elementary step CH₃C(CH)N* → CH₃CN* + CH* over (Ni,Si)-terminated NiSi(010) indexed with b < a < c by rev-vdW-DF2 (remark: the barrier may be too low, as DFT didn't follow the whole path) → C–C distance at the transition state (breaking bond) 2.10 Å, transition-state imaginary-mode wavenumber with immobile slab atoms, sign dropped 226 cm^-1, net QTAIM charge on the adsorbate in the transition state -2.34 e, zero-point energy correction to the forward activation energy -0.08 eV
ring-opening step cyclo[CCHCHCHCHCH]* -> CHCHCHCHCHC* on the Co(0001) surface by rev-vdW-DF2 → C–C distance at the transition state (breaking bond) 1.88 Å, transition-state imaginary-mode wavenumber with immobile slab atoms, sign dropped 364 cm^-1, net QTAIM charge on the adsorbate in the transition state -0.87 e, zero-point energy correction to the forward activation energy -0.06 eV
CH₂C(C)C(C)CH₂(a) → CH₂C(C)CC(a) + CH₂(a), RuAl(110), Al/Ru termination by rev-vdW-DF2 → C–C distance at the transition state (breaking bond) 2.06 Å, transition-state imaginary-mode wavenumber with immobile slab atoms, sign dropped 454 cm^-1, net QTAIM charge on the adsorbate in the transition state -1.98 e, zero-point energy correction to the forward activation energy -0.10 eV
CH₃CO* dissociation into CH₃* and CO* on Ir(100) by rev-vdW-DF2 → C–C distance at the transition state (breaking bond) 1.93 Å, transition-state imaginary-mode wavenumber with immobile slab atoms, sign dropped 411 cm^-1, net QTAIM charge on the adsorbate in the transition state -0.50 e, zero-point energy correction to the forward activation energy -0.08 eV
reaction CCHCHCHC* → CHCHC* + CHC* on Al-terminated D0₂₃-ZrAl₃(110) by rev-vdW-DF2 → C–C distance at the transition state (breaking bond) 2.12 Å, transition-state imaginary-mode wavenumber with immobile slab atoms, sign dropped 368 cm^-1, net QTAIM charge on the adsorbate in the transition state -4.74 e, zero-point energy correction to the forward activation energy -0.13 eV
reaction CH₂C* → CH₂* + C* on the Si-terminated tetragonal MoSi₂(112) surface by rev-vdW-DF2 (remark: the saddle has no imaginary mode on a rigid slab) → C–C distance at the transition state (breaking bond) 2.53 Å, net QTAIM charge on the adsorbate in the transition state -2.82 e, zero-point energy correction to the forward activation energy -0.08 eV
CH₃CCHCCH₂(a) → CH₂CCHC(a) + CH₃(a), CoSi₂(110), Co/Si termination by rev-vdW-DF2 → C–C distance at the transition state (breaking bond) 2.17 Å, transition-state imaginary-mode wavenumber with immobile slab atoms, sign dropped 305 cm^-1, net QTAIM charge on the adsorbate in the transition state -1.77 e, zero-point energy correction to the forward activation energy -0.09 eV
reaction cyclo[CCCCHCHCH]* → CCHCHCHCC* on Si-terminated tetragonal WSi2(112) precovered with 14.5 Si per nm², 1.24 nm² cell by rev-vdW-DF2 (remark: the surface itself rearranges; the layer rearranges into a lower form than its reference; the search may have missed a lower arrangement of the layer) → C–C distance at the transition state (breaking bond) 2.02 Å, transition-state imaginary-mode wavenumber with immobile slab atoms, sign dropped 283 cm^-1, net QTAIM charge on the adsorbate in the transition state -3.00 e, zero-point energy correction to the forward activation energy -0.10 eV
CHCCHCC(ads) → CHCC(ads) + CHC(ads) on IrAl(110) (Al/Ir termination, Al precoverage 15.6 nm⁻²), 1.02 nm² cell by rev-vdW-DF2 (remark: the barrier may be too high, as the path starts above the reactants' lowest state; the surface itself rearranges) → C–C distance at the transition state (breaking bond) 2.07 Å, transition-state imaginary-mode wavenumber with immobile slab atoms, sign dropped 391 cm^-1, zero-point energy correction to the forward activation energy -0.08 eV